At the DFT-PBEsol level, TiW3Zr2C6 (P4mm) (under biaxial strain of -1% in the (100) plane) shows an average volume per atom of 10.8 Å³/atom.